Relaxed structures from a DFT study of C on N's site at the threading mixed (a+c) dislocation in AlN (P63mc)

They can include metastable forms and reference structures, such as a clean host or a free molecule. Learned potentials proposed many of the starting structures, and made any amorphous part.

The defect in the dipole's cell (Al336CN335, charge +1), relaxed in r2SCAN:
672
Lattice="18.421 -18.8895 1.8583 18.7425 18.8895 -2.6399 0 0 9.9566" pbc="T T T"
N 13.539 11.795 -1.686
N 22.882 11.666 -1.557
N 16.695 11.749 -1.471
Al 27.461 7.27 -1.412
N 19.819 11.702 -1.433
N 15.287 14.51 -1.36
Al 25.923 9.871 -1.281
N 18.453 14.421 -1.253
N 21.544 14.382 -1.29
Al 24.411 7.23 -1.087
Al 13.495 9.941 -1.139
Al 26.012 4.622 -1.038
Al 15.109 7.203 -0.995
Al 22.86 9.884 -1.009
Al 24.45 12.53 -1.032
N 17.292 17.147 -0.971
N 20.377 17.098 -0.982
Al 18.253 7.216 -0.884
Al 21.356 7.207 -0.914
Al 16.647 9.923 -0.94
Al 19.776 9.899 -0.896
Al 15.131 12.657 -0.929
Al 27.967 2.186 -0.801
Al 16.836 4.513 -0.795
Al 19.955 4.518 -0.768
Al 23.02 4.526 -0.841
Al 18.291 12.601 -0.798
Al 21.394 12.575 -0.831
Al 24.892 1.865 -0.668
Al 34.551 0.983 -0.634
Al 31.518 1.313 -0.582
Al 18.694 1.815 -0.575
Al 21.791 1.818 -0.597
Al 16.946 15.328 -0.602
Al 20.058 15.284 -0.583
Al 23.607 -0.874 -0.365
Al 26.7 -0.773 -0.357
Al 29.719 -0.863 -0.336
N 31.869 4.666 -0.325
Al 18.898 18.008 -0.279
Al 25.459 -3.554 -0.084
Al 9.444 0.45 -0.073
Al 33.423 3.714 -0.094
N 30.364 -4.285 0.003
N 7.097 4.415 -0.013
Al 6.554 0.777 0.051
Al 3.502 0.867 0.059
Al 27.18 -6.261 0.21
Al 13.18 -3.685 0.227
Al 28.624 -3.54 0.19
N 28.892 4.75 0.299
N 8.836 7.102 0.312
Al 5.432 3.538 0.387
Al 30.408 3.768 0.422
N 10.378 4.271 0.484
N 27.416 7.286 0.469
N 10.406 9.921 0.475
Al 30.354 -6.139 0.571
N 8.712 -4.663 0.62
Al 8.622 3.433 0.603
N 25.881 9.897 0.604
Al 11.764 -6.371 0.697
Al 7.194 6.207 0.706
N 11.966 7.118 0.663
N 7.162 -7.266 0.778
N 26.039 4.571 0.84
N 24.398 7.222 0.798
N 13.517 9.949 0.778
N 32.615 -1.582 0.907
Al 28.995 6.45 0.896
N 15.125 7.194 0.918
N 22.837 9.896 0.883
N 24.399 12.569 0.856
Al 10.247 -9.011 0.961
Al 10.268 -3.872 0.985
N 13.683 4.41 0.968
N 18.265 7.211 1.019
N 21.357 7.204 0.981
Al 27.455 9.036 1.034
N 16.657 9.93 0.968
N 19.769 9.909 1.003
N 15.147 12.679 0.982
Al 32.237 -3.403 1.119
N 28.05 1.979 1.083
N 16.859 4.494 1.113
N 19.978 4.504 1.133
N 23.043 4.509 1.051
Al 10.363 6.123 1.05
N 18.275 12.624 1.104
N 21.36 12.602 1.065
Al 8.737 -6.409 1.19
N 5.81 -4.57 1.155
N 24.925 1.823 1.231
Al 11.936 8.971 1.209
N 34.546 1.012 1.264
N 31.516 1.279 1.304
N 12.509 1.608 1.33
N 15.618 1.759 1.317
N 18.719 1.796 1.329
N 21.819 1.798 1.305
Al 25.966 6.367 1.301
N 20.004 15.321 1.318
N 16.899 15.357 1.303
N 29.597 -0.629 1.42
Al 27.626 3.787 1.387
Al 13.557 6.256 1.425
Al 24.394 8.997 1.363
Al 13.515 11.781 1.376
N 7.79 -1.967 1.491
N 20.539 -0.913 1.541
N 23.628 -0.9 1.533
N 26.706 -0.832 1.533
Al 12.167 3.435 1.545
Al 22.918 6.31 1.541
Al 15.073 9.022 1.467
Al 21.322 8.994 1.549
Al 22.898 11.66 1.532
N 4.717 -1.834 1.597
N 11.323 -1.334 1.629
N 14.36 -1 1.634
N 17.45 -0.924 1.572
Al 34.262 -0.811 1.605
Al 24.611 3.633 1.639
Al 16.713 6.313 1.601
Al 19.833 6.311 1.635
Al 18.214 9.015 1.583
Al 16.685 11.729 1.599
Al 19.819 11.69 1.646
N 18.844 18.05 1.619
N 22.322 -14.387 1.71
N 19.205 -14.339 1.721
Al 7.375 -3.747 1.718
N 22.352 -3.618 1.747
Al 15.327 3.578 1.721
Al 15.257 14.457 1.703
N 19.248 -3.62 1.759
N 25.488 -3.585 1.824
Al 31.331 -0.515 1.847
N 9.417 0.483 1.789
Al 18.455 3.61 1.779
Al 21.551 3.609 1.756
N 33.392 3.754 1.766
Al 18.434 14.391 1.822
Al 21.531 14.359 1.793
Al 18.861 -17.982 1.944
N 16.149 -14.273 1.866
N 20.925 -11.687 1.871
N 24.077 -11.735 1.935
N 22.546 -9.018 1.941
N 20.939 -6.318 1.882
N 24.067 -6.317 1.931
N 16.177 -3.64 1.862
N 6.561 0.818 1.941
Al 23.407 0.92 1.946
Al 26.553 1.013 1.874
N 17.823 -11.65 1.963
N 19.422 -8.996 1.957
N 17.838 -6.317 1.959
Al 4.382 -3.642 1.971
Al 14.136 0.83 2.011
N 3.516 0.896 1.957
Al 17.209 0.893 1.994
Al 20.301 0.903 1.98
Al 29.741 1.7 2.014
Al 33.104 1.967 2.032
N 16.328 -8.993 2.12
N 25.692 -9.027 2.07
N 27.213 -6.265 2.12
N 13.154 -3.762 2.095
N 28.656 -3.497 2.074
Al 17.28 17.111 2.103
Al 20.356 17.07 2.094
Al 20.734 -15.295 2.21
N 14.738 -11.627 2.219
N 14.775 -6.347 2.176
Al 19.027 -1.807 2.214
Al 22.116 -1.799 2.195
Al 25.214 -1.752 2.214
Al 11.178 0.519 2.176
Al 17.668 -15.255 2.286
Al 15.954 -1.829 2.283
Al 28.295 -1.653 2.258
Al 9.487 -1.489 2.329
Al 6.339 -1.018 2.273
Al 3.236 -0.924 2.329
N 5.452 3.574 2.295
N 30.343 3.602 2.283
Al 19.367 -12.58 2.445
Al 22.47 -12.616 2.425
N 13.26 -8.975 2.434
Al 20.819 -4.508 2.385
Al 23.939 -4.493 2.417
Al 12.904 -1.971 2.391
Al 20.978 -9.902 2.512
Al 19.402 -7.202 2.525
Al 22.505 -7.211 2.503
N 30.405 -6.13 2.493
Al 17.742 -4.513 2.453
N 8.635 3.437 2.493
Al 16.303 -12.536 2.621
N 11.71 -11.59 2.647
Al 17.892 -9.882 2.61
Al 24.101 -9.931 2.564
Al 25.642 -7.201 2.619
N 11.712 -6.343 2.576
Al 14.719 -4.556 2.648
Al 27.099 -4.43 2.591
Al 8.195 1.592 2.648
N 7.222 6.228 2.615
Al 16.338 -7.213 2.685
Al 5.115 1.744 2.654
Al 2.039 1.802 2.656
Al 31.888 4.523 2.682
Al 27.244 -9.948 2.763
N 10.197 -8.989 2.843
N 10.142 -3.66 2.758
N 28.96 6.335 2.776
Al 14.825 -9.87 2.862
Al 28.796 -7.123 2.884
N 27.419 8.982 2.916
Al 13.265 -12.499 3.017
Al 13.292 -7.209 2.999
N 32.165 -3.421 2.995
Al 7.101 4.376 3.05
N 10.418 6.127 2.973
N 8.681 -6.358 3.07
Al 11.702 -4.553 3.092
Al 30.429 -4.304 3.099
N 11.971 8.964 3.126
Al 11.78 -9.846 3.247
N 25.921 6.32 3.183
N 27.538 3.671 3.262
N 13.584 6.243 3.335
N 24.362 8.974 3.251
N 13.539 11.797 3.294
Al 10.258 -7.24 3.438
N 12.146 3.447 3.437
Al 29.132 4.586 3.441
N 22.884 6.282 3.436
Al 8.807 7.088 3.372
N 15.089 9.023 3.378
N 21.304 8.986 3.445
N 22.882 11.663 3.421
N 34.211 -0.775 3.502
N 24.554 3.588 3.528
N 16.708 6.3 3.506
N 19.811 6.295 3.535
N 18.211 9.017 3.487
Al 10.378 9.911 3.536
N 19.818 11.704 3.546
N 16.693 11.755 3.509
N 7.274 -3.662 3.584
N 15.305 3.558 3.628
Al 10.424 4.296 3.57
Al 27.48 7.236 3.557
N 15.276 14.529 3.623
Al 8.829 -4.621 3.738
N 31.291 -0.544 3.711
N 18.422 3.584 3.683
N 21.507 3.576 3.655
Al 11.948 7.125 3.723
Al 25.928 9.861 3.698
N 18.45 14.426 3.727
N 21.543 14.381 3.688
N 18.869 -17.952 3.844
N 23.35 0.88 3.849
N 26.464 0.957 3.787
Al 13.495 9.943 3.839
Al 7.208 -7.245 3.878
N 4.312 -3.596 3.863
N 14.109 0.795 3.907
N 17.173 0.859 3.894
N 20.256 0.869 3.882
N 29.585 1.381 3.862
N 33.056 2.025 3.908
Al 26.06 4.591 3.914
Al 24.424 7.218 3.89
Al 24.451 12.526 3.947
Al 32.64 -1.669 4.013
Al 13.659 4.451 4.029
Al 15.11 7.204 3.984
Al 16.647 9.926 4.039
Al 22.864 9.88 3.969
Al 15.127 12.666 4.05
N 20.377 17.099 3.997
N 17.289 17.16 4.009
N 20.746 -15.268 4.113
N 18.988 -1.841 4.113
N 22.08 -1.833 4.097
N 25.181 -1.794 4.118
N 11.158 0.55 4.051
Al 23.035 4.522 4.134
Al 18.254 7.217 4.094
Al 21.36 7.206 4.064
Al 19.777 9.9 4.082
Al 21.395 12.574 4.147
N 17.665 -15.229 4.182
N 15.914 -1.869 4.179
N 28.271 -1.674 4.152
N 9.429 -1.385 4.232
N 6.278 -0.963 4.176
N 3.176 -0.878 4.229
Al 27.9 2.041 4.226
Al 16.837 4.513 4.183
Al 19.959 4.518 4.21
Al 18.29 12.605 4.181
N 19.363 -12.562 4.342
N 22.481 -12.593 4.328
Al 5.823 -4.591 4.253
N 17.701 -4.542 4.348
N 20.792 -4.53 4.285
N 23.928 -4.515 4.326
N 12.884 -2.027 4.271
Al 34.517 0.97 4.337
Al 31.454 1.227 4.313
Al 24.864 1.854 4.307
N 20.973 -9.894 4.413
N 19.379 -7.212 4.421
N 22.5 -7.217 4.408
Al 12.509 1.672 4.4
Al 15.598 1.788 4.391
Al 18.691 1.815 4.404
Al 21.782 1.817 4.381
Al 16.942 15.337 4.378
Al 20.057 15.285 4.395
N 16.284 -12.523 4.509
N 17.869 -9.878 4.503
N 24.113 -9.923 4.472
N 25.657 -7.206 4.532
N 14.658 -4.594 4.532
N 27.113 -4.445 4.501
Al 29.572 -0.459 4.487
N 8.143 1.655 4.539
Al 17.398 -17.041 4.572
N 16.295 -7.23 4.575
Al 7.737 -2.041 4.591
Al 17.43 -0.901 4.649
Al 20.513 -0.894 4.618
Al 23.597 -0.878 4.611
Al 26.662 -0.795 4.617
N 1.986 1.845 4.555
N 5.069 1.791 4.552
N 31.778 4.576 4.595
N 27.273 -9.953 4.68
Al 4.688 -1.866 4.675
Al 11.294 -1.215 4.725
Al 14.345 -0.958 4.71
Al 18.899 18.009 4.701
Al 19.244 -14.372 4.804
Al 22.345 -14.415 4.784
N 14.784 -9.89 4.752
N 28.83 -7.132 4.802
Al 19.233 -3.603 4.838
Al 22.328 -3.601 4.821
Al 33.386 3.7 4.83
N 13.219 -12.553 4.894
Al 20.941 -11.699 4.949
N 13.234 -7.244 4.883
Al 16.175 -3.615 4.948
Al 25.455 -3.561 4.897
Al 9.443 0.451 4.905
Al 16.207 -14.316 4.967
Al 17.857 -11.665 5.047
Al 24.072 -11.748 5.004
Al 19.433 -8.994 5.038
Al 22.54 -9.017 5.015
Al 17.843 -6.305 5.043
Al 20.93 -6.307 4.96
Al 24.047 -6.305 5.004
N 11.618 -4.636 4.961
N 30.388 -4.278 4.991
Al 6.552 0.778 5.029
Al 3.497 0.868 5.037
N 7.095 4.416 4.965
N 11.731 -9.89 5.129
Al 25.672 -9.028 5.137
Al 28.645 -3.469 5.12
Al 16.354 -8.995 5.209
Al 27.186 -6.25 5.189
Al 13.179 -3.687 5.206
Al 14.795 -11.664 5.321
N 10.2 -7.281 5.318
Al 14.796 -6.328 5.271
N 29.051 4.586 5.342
N 8.835 7.103 5.29
Al 5.43 3.539 5.365
N 27.438 7.24 5.431
Al 13.303 -8.993 5.527
Al 30.354 -6.131 5.548
N 10.377 4.271 5.462
N 10.405 9.922 5.453
N 8.712 -4.666 5.599
Al 8.621 3.433 5.581
N 11.966 7.119 5.641
N 25.891 9.881 5.581
Al 11.782 -11.633 5.75
Al 11.763 -6.375 5.676
Al 30.566 3.659 5.73
Al 7.194 6.208 5.684
N 7.163 -7.272 5.758
N 26.043 4.576 5.787
Al 29.02 6.385 5.829
N 24.405 7.219 5.775
N 13.517 9.952 5.756
N 24.402 12.563 5.834
Al 10.251 -9.02 5.943
N 32.62 -1.556 5.93
N 13.683 4.41 5.947
N 15.125 7.196 5.897
N 16.655 9.934 5.946
N 22.839 9.895 5.86
Al 10.268 -3.876 5.965
N 23.047 4.51 6.027
Al 10.363 6.123 6.028
N 18.265 7.212 5.998
N 21.359 7.204 5.959
Al 27.466 9.005 6.002
N 19.769 9.91 5.981
N 21.361 12.601 6.043
N 15.141 12.692 5.959
N 5.81 -4.572 6.134
Al 32.205 -3.399 6.103
N 27.946 1.97 6.111
N 16.859 4.494 6.091
N 19.978 4.505 6.111
N 18.274 12.627 6.083
Al 8.738 -6.413 6.169
N 34.501 1.034 6.244
N 31.401 1.492 6.193
N 24.896 1.829 6.213
Al 11.936 8.972 6.187
N 12.508 1.608 6.309
N 15.616 1.758 6.295
N 18.716 1.796 6.307
N 21.809 1.799 6.285
Al 27.597 3.767 6.344
Al 25.971 6.36 6.276
Al 24.397 8.995 6.339
N 20.002 15.321 6.296
N 16.893 15.365 6.281
N 29.547 -0.479 6.39
Al 13.556 6.256 6.403
Al 15.072 9.023 6.445
Al 13.513 11.785 6.353
N 17.336 -17 6.469
N 7.79 -1.968 6.47
N 20.536 -0.912 6.519
N 23.621 -0.898 6.512
N 26.677 -0.823 6.513
Al 12.166 3.435 6.523
Al 22.92 6.311 6.517
Al 21.322 8.994 6.527
Al 22.9 11.658 6.509
N 4.716 -1.834 6.575
N 11.322 -1.335 6.608
N 14.359 -1.001 6.612
N 17.448 -0.925 6.55
Al 34.267 -0.797 6.597
Al 24.615 3.642 6.619
Al 16.713 6.313 6.579
Al 19.834 6.312 6.612
Al 18.213 9.016 6.561
Al 16.682 11.734 6.576
Al 19.818 11.691 6.624
N 18.84 18.05 6.599
N 22.319 -14.387 6.689
N 19.197 -14.342 6.701
Al 7.375 -3.748 6.696
N 19.247 -3.621 6.738
N 22.352 -3.618 6.726
Al 31.317 -0.464 6.742
Al 15.327 3.579 6.699
Al 21.551 3.611 6.733
N 33.332 3.804 6.72
Al 15.247 14.472 6.682
N 16.176 -3.642 6.841
N 25.485 -3.583 6.806
N 9.416 0.483 6.768
Al 18.455 3.61 6.757
Al 18.431 14.394 6.799
Al 21.531 14.358 6.772
Al 18.849 -17.983 6.92
N 16.137 -14.281 6.852
N 17.818 -11.654 6.941
N 20.923 -11.688 6.85
N 24.076 -11.735 6.914
N 19.421 -8.997 6.935
N 22.545 -9.019 6.92
N 17.836 -6.32 6.938
N 20.938 -6.319 6.861
N 24.067 -6.316 6.91
Al 4.382 -3.643 6.949
N 6.56 0.817 6.919
N 3.512 0.896 6.934
Al 23.391 0.922 6.927
Al 26.488 1.009 6.879
Al 29.557 1.375 6.884
N 25.693 -9.025 7.048
N 28.667 -3.459 7.015
Al 14.135 0.829 6.989
Al 17.208 0.893 6.972
Al 20.296 0.903 6.96
Al 33.08 2.017 7.017
N 16.323 -9 7.1
N 27.217 -6.256 7.098
N 13.153 -3.764 7.074
Al 17.271 17.114 7.086
Al 20.354 17.069 7.073
Al 20.729 -15.295 7.188
N 14.731 -11.65 7.208
N 14.774 -6.35 7.155
Al 19.026 -1.808 7.192
Al 22.113 -1.8 7.174
Al 25.203 -1.755 7.199
Al 28.284 -1.622 7.195
Al 11.177 0.519 7.154
Al 17.656 -15.26 7.266
Al 15.954 -1.83 7.261
Al 9.487 -1.489 7.307
Al 6.339 -1.018 7.251
Al 3.236 -0.925 7.307
N 5.449 3.574 7.272
Al 19.364 -12.581 7.423
Al 22.469 -12.616 7.403
N 13.257 -8.984 7.41
Al 17.741 -4.514 7.431
Al 20.818 -4.509 7.363
Al 23.938 -4.495 7.396
Al 12.903 -1.973 7.369
Al 20.977 -9.903 7.491
Al 24.101 -9.93 7.542
Al 19.401 -7.204 7.503
Al 22.505 -7.211 7.482
N 30.4 -6.126 7.47
Al 27.114 -4.411 7.549
N 8.634 3.437 7.471
Al 16.302 -12.544 7.604
N 11.718 -11.61 7.622
Al 17.89 -9.885 7.589
Al 25.645 -7.196 7.595
N 11.712 -6.348 7.555
Al 14.718 -4.558 7.626
Al 8.194 1.592 7.626
Al 5.114 1.743 7.631
Al 2.035 1.803 7.634
N 30.283 3.615 7.619
N 7.221 6.227 7.594
Al 27.244 -9.947 7.741
Al 16.336 -7.217 7.663
N 10.142 -3.664 7.737
N 28.933 6.401 7.705
Al 14.819 -9.882 7.839
N 10.202 -9.001 7.823
Al 31.948 4.607 7.803
Al 28.795 -7.121 7.861
N 27.412 8.998 7.886
Al 13.252 -12.557 7.963
Al 13.291 -7.216 7.976
N 8.683 -6.364 8.047
N 32.138 -3.391 7.985
Al 7.1 4.375 8.027
N 10.418 6.126 7.951
Al 11.701 -4.557 8.071
Al 30.404 -4.298 8.066
N 11.97 8.963 8.104
Al 11.783 -9.864 8.227
N 27.433 3.738 8.187
N 25.909 6.341 8.166
N 24.357 8.982 8.229
N 13.583 6.243 8.313
Al 10.258 -7.25 8.415
N 12.146 3.447 8.415
Al 28.937 4.722 8.429
N 22.878 6.285 8.413
Al 8.806 7.087 8.35
N 15.089 9.022 8.356
N 21.303 8.987 8.423
N 34.204 -0.753 8.486
N 24.535 3.596 8.512
Al 10.424 4.296 8.548
N 16.708 6.3 8.484
N 19.809 6.294 8.513
N 18.211 9.015 8.464
Al 10.377 9.908 8.515
N 7.275 -3.665 8.561
N 31.23 -0.428 8.64
N 15.304 3.558 8.606
N 21.5 3.576 8.632
Al 8.83 -4.625 8.716
C 30.005 2.416 8.663
N 18.42 3.584 8.661
Al 11.948 7.124 8.701
N 18.857 -17.95 8.821
N 4.313 -3.598 8.841
N 23.372 0.885 8.83
N 26.541 0.995 8.778
Al 7.212 -7.255 8.854
N 14.11 0.795 8.885
N 17.176 0.86 8.873
N 20.263 0.87 8.862
N 33.117 2.061 8.892
Al 32.61 -1.614 8.968
N 11.159 0.55 9.029
Al 13.659 4.45 9.007
N 20.739 -15.268 9.09
N 18.991 -1.84 9.092
N 22.088 -1.828 9.076
N 25.203 -1.774 9.101
N 28.261 -1.702 9.082
N 17.647 -15.226 9.161
Al 5.825 -4.595 9.23
N 12.886 -2.026 9.248
N 15.915 -1.868 9.158
N 9.43 -1.386 9.21
N 6.279 -0.965 9.154
N 3.175 -0.879 9.208
N 19.359 -12.561 9.32
N 22.479 -12.593 9.306
N 17.702 -4.541 9.326
N 20.794 -4.528 9.264
N 23.931 -4.509 9.304
N 20.972 -9.894 9.391
N 24.112 -9.924 9.449
N 19.379 -7.211 9.4
N 22.5 -7.215 9.386
Al 12.509 1.672 9.378
Al 15.6 1.788 9.369
N 16.279 -12.517 9.49
N 17.869 -9.877 9.481
N 25.654 -7.209 9.508
N 14.66 -4.592 9.51
N 27.109 -4.455 9.469
N 8.144 1.655 9.517
N 1.994 1.845 9.532
N 5.072 1.79 9.53
Al 17.389 -17.037 9.551
N 16.296 -7.228 9.553
Al 7.738 -2.043 9.568
Al 17.432 -0.9 9.627
Al 20.517 -0.894 9.596
N 27.272 -9.954 9.658
N 14.781 -9.882 9.726
Al 4.688 -1.868 9.653
Al 11.295 -1.214 9.703
Al 14.346 -0.957 9.688
Al 19.237 -14.37 9.782
Al 22.342 -14.416 9.762
N 28.828 -7.135 9.781
Al 19.234 -3.602 9.816
Al 22.33 -3.598 9.8
Al 16.192 -14.309 9.938
N 13.195 -12.545 9.853
Al 20.939 -11.699 9.927
N 13.236 -7.24 9.86
Al 20.93 -6.306 9.938
N 11.619 -4.633 9.94
Al 16.176 -3.614 9.926
Al 17.855 -11.662 10.028
Al 24.071 -11.749 9.982
Al 19.433 -8.993 10.016
Al 22.54 -9.016 9.993
Al 17.843 -6.304 10.021
Al 24.047 -6.303 9.982
N 11.734 -9.876 10.108
Al 25.67 -9.03 10.115
Al 16.354 -8.992 10.186
Al 14.797 -6.326 10.248
Al 14.787 -11.651 10.288
N 10.2 -7.274 10.295
Al 13.303 -8.985 10.507
Al 11.764 -11.613 10.726
N 17.36 -16.994 11.442
